Formula, Space group, System, Theory, Remark, Result, measured
tetragonal TaNbSe8, P422, (001) plane strained biaxially by +2.4%, SCAN, -, DOS within ~0.2 eV of EF 0.258 states/eV per atom, -
LiIn5Te8, C2, -, r2SCAN, -, conduction-band effective mass 0.14 m_0, -
A-type Y2O3, P-3m1, (11-20) plane strained biaxially by +1%, PBEsol, -, static k value 20, unstrained Y2O3 (Ia-3): static permittivity 15 (approximate value)
LiNbS3, R3c, -4.5% biaxial strain in the (0001) plane, r2SCAN, -, lattice parameter a 6.015 Å; unit cell dimension c 17.65 Å; crystal density 3.531 g/cm3; average nearest-neighbor distance ⟨dNN⟩ 2.324 Å; minimum distance from Nb to its nearest neighbors 2.289 Å; longest Nb bond length in the first coordination shell 2.289 Å, -
monoclinic WMoSe4, P21/m, +1.2% strain applied along the [100] axis, PBE+D3(BJ), -, energy difference ΔE with respect to the unstrained lattice 1.631 meV/atom; uniaxial stress (tension positive) 2.203 GPa, -
tetragonal CuNa2SbI6, P4/m, -, PBE, -, bulk modulus 21 GPa, -
monoclinic Ti2WMoC4, C2/m, "(001) in-plane biaxial strain of +3%, no out-of-plane cell relaxation", r2SCAN, -, average nearest-neighbor distance ⟨dNN⟩ 2.180 Å; minimum distance from Ti to its nearest neighbors 2.173 Å; longest Ti bond length in the first coordination shell 2.230 Å, -
cubic Zr3Ag, Pm-3m, "(001) in-plane biaxial strain of -1.5%, no out-of-plane cell relaxation", PBEsol, -, frequency of the lowest Γ-point optical mode (negative values denote imaginary frequencies) 109.1 cm^-1, -
monoclinic Zn4SSeTe2, Pm, -, SevenNet-0 (machine-learned potential), -, mean atomic volume 26 Å³/atom, -
hexagonal TbNi2Al3, P6/mmm, -, PBE, -, heat of formation -0.7 eV atom⁻¹, -
InBAl2N4, Pmm2, -, SCAN, -, calculated minimum direct band gap 1.120 eV, -
monoclinic Zn2InGaAl2O8, Pm, -, PBE0@PBE, -, calculated minimum direct band gap 4.405 eV, -
Sn4GeSTe4, R3m, +2% biaxial strain in the (11-20) plane, PBE, -, relative change in the (11-20) interplanar spacing -1.161 %, -
orthorhombic PbSi3C4, Pmm2, -, GFN1-xTB (tight binding), -, frequency of the lowest Γ-point optical mode (negative values denote imaginary frequencies) 125.7 cm^-1, -
tetragonal PbBiGaTe4, I-4m2, -, PBEsol, -, mean atomic volume 33 Å³/atom, -
TiSiC2, P3m1, "+4.5% uniaxial strain along [1-100], other dimensions held", r2SCAN, -, uniaxial stress (tension positive) 14.60 GPa, -
cubic MgTiO3, Pm-3m, -, PBE, -, crystal density 3.535 g/cm3; average nearest-neighbor distance ⟨dNN⟩ 2.077 Å; lattice parameter a 3.836 Å; average Mg-site bond length (12 nearest neighbors) 2.712 Å, MgTiO3 (R-3): density 3.85 g/cm³
Na7LiB4O10, P1, -, HSE06@PBE, -, calculated bandgap energy 5.4 eV, -
YAlN2, P3m1, -, PET-OMAD-S (machine-learned potential), without LO-TO splitting, highest-frequency Γ mode without LO–TO splitting 782 cm^-1, -
CrMnBi2, P-3m1, -, PET-OMat-S (machine-learned potential), -, Voigt–Reuss–Hill shear modulus 27.63 GPa; Young's modulus (Voigt–Reuss–Hill average) 71.17 GPa; elastic stiffness constant C11 88.79 GPa; elastic stiffness constant C12 49.31 GPa; elastic stiffness constant C13 40.65 GPa; elastic stiffness constant C33 70.72 GPa, -
CaGa2, P63/mmc, "+2% biaxial strain in the (0001) plane, other dimensions held", revTPSS, -, calculated bandgap energy 0.0 eV, -
simple cubic Si, -, "(111) in-plane biaxial strain of +2%, no out-of-plane cell relaxation", r2SCAN+D3(BJ), -, DOS within ~0.2 eV of EF 0.415 states/eV per atom; mean magnitude of the group velocity on the Fermi surface 13.35 10⁵ m/s; energy difference ΔE with respect to the unstrained lattice 9.321 meV/atom; mean in-plane stress σ∥ (positive = tensile) 4.571 GPa, -
rhombohedral Sn3Ge4Si3, R3m, -, PBEsol, -, heat of formation 0.1 eV atom⁻¹, -
tetragonal BiAlO3, P4mm, -, PW91, doubtful: it includes the strain energy of another functional's geometry, heat of formation -2.2 eV atom⁻¹, -